[RPBE] elemental silicon (Fd-3m, #227), shear plane (001), shear direction [110], remaining stresses zero: shear stress based on instantaneous area at a shear strain γ of 21% = 13.0 GPa, shear stress based on instantaneous area at a shear strain γ of 24.5% = 14.1 GPa, shear stress based on instantaneous area at a shear strain γ of 26.8% = 14.3 GPa, shear stress based on instantaneous area at a shear strain γ of 28% = 14.2 GPa, shear stress based on instantaneous area at a shear strain γ of 29.8% = 13.8 GPa, shear stress based on instantaneous area at a shear strain γ of 31.5% = 13.0 GPa
[GGA-PBEsol] AlN (P63mc), ordered alloy with Si on 1 of 8 Al sites, wurtzite structure, neutral Al7SiN8 cell of symmetry P3m1, in shear on (10-10) along [-12-10], other stresses relaxed: shear stress based on instantaneous area at a shear strain γ of 1.4% = 1.50 GPa, shear stress based on instantaneous area at a shear strain γ of 3.5% = 3.69 GPa, shear stress based on instantaneous area at a shear strain γ of 7% = 6.91 GPa, shear stress based on instantaneous area at a shear strain γ of 10.5% = 9.55 GPa, shear stress based on instantaneous area at a shear strain γ of 14% = 11.9 GPa, shear stress based on instantaneous area at a shear strain γ of 17.5% = 13.9 GPa
[GGA-PBEsol] wolfram (Im-3m, #229), shear plane (001), shear direction [100], remaining stresses zero: shear stress based on instantaneous area at a shear strain γ of 21% = 28.3 GPa, shear stress based on instantaneous area at a shear strain γ of 22.5% = 29.1 GPa, shear stress based on instantaneous area at a shear strain γ of 23.5% = 29.3 GPa, shear stress based on instantaneous area at a shear strain γ of 24% = 28.9 GPa, shear stress based on instantaneous area at a shear strain γ of 24.5% = 28.0 GPa, shear stress based on instantaneous area at a shear strain γ of 28% = 11.8 GPa
[GGA-PBEsol] elemental ruthenium (P63/mmc, #194), shear plane (0001), shear direction [1-100], constant isotropic confining pressure 4 GPa, all other stresses relaxed, stress and strain zeroed after pressurization: shear stress based on instantaneous area at a shear strain γ of 1.4% = 2.98 GPa, shear stress based on instantaneous area at a shear strain γ of 3.5% = 7.35 GPa, shear stress based on instantaneous area at a shear strain γ of 7% = 13.9 GPa, shear stress based on instantaneous area at a shear strain γ of 10.5% = 18.2 GPa, shear stress based on instantaneous area at a shear strain γ of 12.2% = 19.2 GPa, shear stress based on instantaneous area at a shear strain γ of 14% = 18.9 GPa